Computed values

When Mg and Ta co-doped wurtzite AlN (25% and 12.5% of cation sites, respectively) ((0001) film at +3% biaxial strain, one quasi-random Al30Mg12Ta6N48 cell, uniform polarization reversal through the layered hexagonal structure) is calculated with HSE06 on r2SCAN+rVV10 geometries, the calculated bandgap energy (at the transition state) is 1.8 eV.
When H at the Σ3 (112) symmetric tilt boundary with a [1-10] tilt axis in fcc copper (interstitial, 6.39 solute atoms per nm²) is calculated with LAK + Landauer transport (remark: the same calculation in r2SCAN missed its lab check on pure metals' clean boundaries; the solute changed the boundary's structure; may not be converged), the solute contribution to the specific grain boundary resistance is 0.189 fΩ m², the RA is 0.299 fΩ m², the mean electron reflection probability is 25.2 % and the areal Landauer conductance is 0.8423 ×10¹⁵ S/m².
We ran r2SCAN-D4//ωB97X-D3(BJ) on gaseous TiCp(OMe)3 (name: (cyclopentadienyl)trimethoxotitanium) (remark: not checked against measurements) and found that its vertical ionization energy is 8.13 eV, its adiabatic IE is 7.72 eV, its adiabatic electron affinity is 0.27 eV and its anion VDE is 0.80 eV.
When an In atom (bonded to 5 O; 2.61 Å from the defect) at an O vacancy holding two H (charge +2; as one H on metal and a hydroxyl; the missing O was bonded to 1 In and 3 Zn; nearest metals Zn at 1.7 Å, Zn at 2.2 Å, Zn at 2.2 Å, In at 2.5 Å and Zn at 3.0 Å) in amorphous oxide with a metal composition of In:Ga:Zn = 2:1:3 is calculated with HSE06 on r2SCAN geometries (remark: such values missed their lab check, which had only other elements; a learned potential made the glass), the nuclear quadrupole interaction constant C_Q(¹¹⁵In) is -232 MHz.
We ran r²SCAN on lead-doped tetragonal Hf0.5Zr0.5O2 (space group P42/nmc) with Pb on 6.25% of its cation sites and compensating vacancies on 3.12% of its O sites (stress-free, one quasi-random Hf15Zr15Pb2O62 cell) (remark: not checked against measurements; the tetragonal cell is distorted, and is tetragonal only on average) and found that its pseudocubic short-axis length is 5.128 Å, its intermediate pseudocubic lattice constant is 5.138 Å and its longest pseudocubic axis is 5.196 Å.
We ran HSE on Lu3Ni6Si2 [Im-3m] (r2SCAN structure) and found that its ballistic conductance per unit area across the (001) plane is 0.0699 ×10¹⁵ S/m², its ballistic conductance per unit area across the (110) plane is 0.0715 ×10¹⁵ S/m² and its ballistic conductance per unit area across the (111) plane is 0.0737 ×10¹⁵ S/m².
We ran rev-vdW-DF2//r2SCAN+rVV10 on the removal of one surface atom as MoOF4(g) on F/O/Mo(110) (10.7 F nm⁻² adsorbed after ½ ML O in threefold hollows with 2×1 order) (1.12 nm² cell) (remark: not checked against measurements; a rebuilt layer, which a real surface needn't reach; an upper bound) and found that its removal energy of the most easily removed site found, with surface species providing any ligands is 1.82 eV.
When Sr(Si) in α-quartz SiO2 is calculated with r²SCAN (remark: this charge state isn't settled), the nearest-neighbor Sr-O distance (charge state +4) is 2.41 Å, the Sr displacement from the ideal lattice site, charge state +4 is 2.24 Å, the nearest-neighbor Sr-O distance (charge state +3) is 2.21 Å, the Sr displacement from the ideal lattice site, charge state +3 is 2.00 Å, the nearest-neighbor Sr-O distance (charge state +1) is 2.34 Å and the Sr displacement from the ideal lattice site, charge state +1 is 1.72 Å.
We ran LAK on r2SCAN geometries on an O atom (bonded to 1 In, 1 Ga and 1 Zn; 1.77 Å from the defect) at interstitial H (charge +1; as a hydroxyl; nearest metals Zn at 2.4 Å, In at 2.5 Å, Ga at 2.5 Å, Ga at 2.5 Å and Zn at 2.6 Å) in amorphous In-Ga-Zn oxide (In:Ga:Zn = 2:1:2) (remark: such values missed their lab check; a learned potential made the glass; the sign means little, as η is near 1) and found that its ¹⁷O quadrupole coupling constant (C_Q) is -1.76 MHz.
When the reaction Zn* + 2 F* + 2 NMe3(g) → Zn vacancy + ZnF2(NMe3)2(g) at a top Zn atom (originally bonded to 4 F and 1 O) on fluorinated ZnO(10-10) in the wurtzite structure, 11.9×10¹⁴ F/cm² (1.34 nm² cell) is calculated with RPBE//r2SCAN+rVV10 (remark: not checked against measurements; the surface is metastable, as it has a lower form), the energy change of the overall reaction per etched atom is 0.37 eV.
We ran LAK on r2SCAN geometries on interstitial H (charge 0; as H on metal; nearest metals Zn at 1.8 Å, In at 2.2 Å, In at 3.0 Å, Zn at 3.1 Å and Zn at 3.3 Å) in a-InGaZnO4 at a low density of 5.53 g/cm³ (remark: not checked against measurements; a learned potential made the glass; the structure isn't a minimum in HSE06; this form is never the stable one in HSE06) and found that its RMS field spread σB of the whole In, Ga and H EPR hyperfine pattern about its center of gravity is 23.9 mT, its rms EPR linewidth ΔB_rms (whole pattern, In, Ga and H hyperfine structure, top-contributing nucleus left out) is 18.7 mT and its effective fraction of the ~170-atom cell over which the spin is delocalised (participation ratio) is 0.027.
When an O atom (bonded to 1 In and 2 Zn; to 2 In and 2 Zn without the defect; 3.92 Å from the defect) at interstitial H (charge -1; as a hydroxyl; nearest metals Zn at 2.4 Å, Zn at 2.7 Å, In at 2.7 Å, In at 2.7 Å and In at 2.8 Å) in amorphous oxide with a metal composition of In:Ga:Zn = 1:3:6 is calculated with r²SCAN (remark: not checked against measurements; a learned potential made the glass; metals trap two of the electrons, and in HSE06 such forms are almost never as stable as charge +1; includes a lasting rearrangement of the glass; without the cell's charged background, about 0.2 eV higher per unit of positive charge; with the core hole its sign may differ), the initial-state ΔBE(O 1s) vs. the O mean in the defect-free film is -0.68 eV and the O 1s BE shift (initial state only, same atom, defective minus pristine) is -0.98 eV.